[RPBE//rev-vdW-DF2] reaction CoH(PF3)4(g) + (CH3)3CNH2(g) → Co(s) + 4 PF3(g) + 1/4 C2H4(g) + HCN(g) + 5/2 CH4(g) (remark: this method missed its lab check, putting depositions too far uphill): electronic energy of reaction = 1.91 eV, Gibbs free energy change at 200 °C for gaseous reactants and products each at 1 bar = -2.84 eV, Gibbs free energy change at 300 °C for gaseous reactants and products each at 1 bar = -3.73 eV, Gibbs free energy change at 400 °C for gaseous reactants and products each at 1 bar = -4.60 eV